Q: What does DFT-r2SCAN give for tantalum niobium carbide (Ta2NbC2) in C2/c, #15?
A: The absorption cross section per unit volume of a small sphere in water from 400 to 700 nm is 12 μm²/μm³ and the absorption cross section per unit volume of a small sphere in water from 700 to 1350 nm is 4.9 μm²/μm³.

Q: What does r2SCAN+rVV10 give for Ba5GeBr5 in C2/m, #12?
A: The unscreened free-carrier plasma energy ħω_p is 2.04 eV, the minimum unscreened plasma energy over polarizations is 1.88 eV, the lowest plasmon energy is 0.88 eV, the width of the transparency window above the plasmon is 0.06 eV, the opaque-surface solar absorptance α_sol is 80 % and the T_vis of a 10 nm film is 74 %.

Q: What does r2SCAN+rVV10 give for calcium ruthenium antimonide (Ca6RuSb2) in P-62m, #189?
A: The calculated bandgap energy is 0.0 eV.

Q: What does r2SCAN+U give for CeTiO3Br in C2/m?
A: The first-neighbor distance r(Ti–O) is 1.87 Å, the first-neighbor distance r(Ce–O) is 2.26 Å and the first-neighbor distance r(Ce–Br) is 3.13 Å.

Q: What does DFT-r2SCAN give for intermetallic ZrPd2Pt5 in Fmmm, #69?
A: The formation energy is -0.6 eV atom⁻¹.

Task: estimate the DFT-r2SCAN result for YCoNiB2 in I-4m2.
Answer: magnitude of the B quadrupole coupling constant 0.785 MHz and highest nuclear quadrupole resonance frequency of boron 0.404 MHz

Q: What does DFT-r2SCAN give for calcium niobium oxide (CaNb4O6) in P4/mmm, #123?
A: The ε2 at 0.5 eV excluding the intraband (Drude) term is 6.0, the ε2 at 0.75 eV excluding the intraband (Drude) term is 6.2, the ε2 at 1 eV excluding the intraband (Drude) term is 6.6, the ε2 at 1.25 eV excluding the intraband (Drude) term is 11, the ε2 at 1.5 eV excluding the intraband (Drude) term is 11 and the ε2 at 2 eV excluding the intraband (Drude) term is 14.

Task: estimate the r2SCAN+rVV10 result for gold niobium sulfide (AuNb2S4) in P3m1, #156.
Answer: optical dielectric constant (real part, 633 nm) 12 and optical dielectric constant (imaginary part, 633 nm) 4.4

Q: What does r2SCAN+rVV10 give for C3H2F3N in P212121?
A: The formation energy is -0.7 eV atom⁻¹.

Q: What does DFT-r2SCAN give for Hg3AsO4 in P2_1/c, #14?
A: The modulus of rigidity is 15.2 GPa, the Young's modulus is 40.1 GPa, the Poisson's ratio (μ) is 0.32, the density is 8.82 g/cm^3, the incompressibility K is 35.1 GPa and the elastic anisotropy index Aᵁ is 1.9.

Q: What does DFT-r2SCAN give for rubidium cadmium rhodium fluoride (RbCdRhF6) in Imma, #74?
A: The Bader partial charge averaged over Rb sites is 0.95 e, the Bader partial charge averaged over Cd sites is 1.51 e, the Bader partial charge averaged over Rh sites is 1.68 e and the Bader partial charge averaged over F sites is -0.69 e.

Q: What does r2SCAN + SOC give for intermetallic Cs2RbGaBi2 in Ibam, #72?
A: The bandgap (r2SCAN, SOC included) is 0.16 eV.

Q: What does r2SCAN+U give for calcium nickel rhodium oxide (Ca2NiRhO6) in P2_1/c, #14?
A: The Bader partial charge averaged over Ca sites is 1.61 e, the Bader partial charge averaged over Ni sites is 1.40 e, the Bader partial charge averaged over Rh sites is 1.93 e and the Bader partial charge averaged over O sites is -1.09 e.

Task: estimate the DFT-r2SCAN result for calcium ruthenium rhodium silicide (Ca2RuRhSi2) in P-4m2, #115.
Answer: average interband dielectric loss factor ε″ over the 800–2500 nm band 19

Q: What does r2SCAN+rVV10 give for plutonium pentafluoride in I4/m, #87?
A: The convex hull distance ΔE_hull is 2 meV per atom, the crystal binding energy relative to isolated atoms is 4.73 eV atom⁻¹, the density is 6.39 g/cm^3 and the formation energy per atom including spin-orbit coupling is -3.441 eV atom⁻¹.

Task: estimate the r2SCAN+rVV10 result for InSiSe3 in C2/m, #12.
Answer: Bader partial charge averaged over In sites 0.89 e, Bader partial charge averaged over Si sites 2.09 e and Bader partial charge averaged over Se sites -0.99 e

Q: What does r2SCAN shifted to the HSE06 gap give for barium thulium copper oxide (Ba2TmCu3O6) in P4/mmm, #123?
A: The RI (long-wavelength limit) is 2.18, the ion-clamped dielectric constant is 4.75, the refractive index n (λ = 589 nm) is 2.30, the long-wavelength Δn is 0.331, the optical birefringence at 589 nm is 0.438 and the direct absorption onset at α = 1 μm⁻¹ is 3.12 eV.

Task: estimate the DFT-r2SCAN result for CoPt6Ga in P4/mmm.
Answer: largest local spin moment inside an integration sphere 2.40 μ_B

Q: What does DFT-r2SCAN give for intermetallic Sr2Pd3Cu in R-3m, #166?
A: The reflectance (λ = 450 nm) is 49 %, the reflectance (λ = 550 nm) is 56 %, the reflectance (λ = 633 nm) is 54 % and the reflectance (λ = 650 nm) is 52 %.

Task: estimate the r2SCAN+rVV10 result for Cs2CeAg2Te4 in C2/m.
Answer: formation energy -1.1 eV atom⁻¹

Q: What does DFT-r2SCAN give for intermetallic ScNiPtGa in P-3m1, #164?
A: The absorption cross section per unit volume of a small sphere in water from 400 to 700 nm is 17 μm²/μm³ and the absorption cross section per unit volume of a small sphere in water from 700 to 1350 nm is 5.8 μm²/μm³.

Task: estimate the r2SCAN shifted to the HSE06 gap result for cesium lithium cerium oxide (CsLiCeO3) in Cmcm, #63.
Answer: real part of the refractive index for E ∥ a at 589 nm 2.04, index of refraction along b at a wavelength of 589 nm 1.84 and nc(589 nm) 1.96

Task: estimate the DFT-r2SCAN result for intermetallic SrPd4Ga6 in P-6m2, #187.
Answer: electronic density of states at the Fermi level N(EF) 0.30 per eV per atom

Q: What does DFT-r2SCAN give for cerium erbium sulfide (CeEr3S6) in P2_1/m, #11?
A: The first-neighbor distance r(Er–S) is 2.63 Å and the first-neighbor distance r(Ce–S) is 2.91 Å.

Task: estimate the DFT-r2SCAN result for intermetallic Cu6Au5Ga in Cmmm, #65.
Answer: absorption cross section per unit volume of a small sphere in water from 400 to 700 nm 28 μm²/μm³ and absorption cross section per unit volume of a small sphere in water from 700 to 1350 nm 1.2 μm²/μm³

Task: estimate the DFT-r2SCAN result for intermetallic Sr2Cu2Sn in C2/c, #15.
Answer: Cu 3d orbital occupancy per atom 9.8, band center ε_3d − EF of occupied Cu states -2.97 eV, Sn 5s orbital occupancy per atom 1.7, band center ε_5s − EF of occupied Sn states -7.36 eV, Sn 5p orbital occupancy per atom 4.0 and band center ε_5p − EF of occupied Sn states -2.06 eV

Q: What does DFT-r2SCAN give for Eu2Pb in Pnma?
A: The first-neighbor distance r(Eu–Pb) is 3.26 Å.

Q: What does r2SCAN+rVV10 give for PbCl4 in C2/c?
A: The stiffness coefficient c44 is 9.3 GPa, the stiffness coefficient c55 is 5.0 GPa, the stiffness coefficient c66 is 8.6 GPa, the stiffness coefficient c15 is -2.1 GPa, the stiffness coefficient c25 is -0.8 GPa and the stiffness coefficient c35 is 3.4 GPa.

Q: What does DFT-r2SCAN give for intermetallic PdAg2Au in F-43m, #216?
A: The cell volume per atom is 17 Å^3/atom.

Q: What does DFT-r2SCAN give for Sc6C2NS3 in C2/m?
A: The wavelength at the reflectance minimum is 400 nm and the reflectance R(λ_dip) is 28 %.

Q: What does r2SCAN+rVV10 give for rubidium strontium neptunium telluride (Rb2SrNpTe4) in P2/m, #10?
A: The Bader partial charge averaged over Rb sites is 0.78 e, the Bader partial charge averaged over Sr sites is 1.47 e, the Bader partial charge averaged over Np sites is 1.76 e and the Bader partial charge averaged over Te sites is -1.20 e.

Task: estimate the r2SCAN+rVV10 result for C3H9Cl2PPt in P2_1/c, #14.
Answer: average Bader volume per Pt atom 24.1 Å³, average Bader volume per C atom 12.6 Å³, average Bader volume per P atom 8.4 Å³, average Bader volume per H atom 6.5 Å³ and average Bader volume per Cl atom 29.7 Å³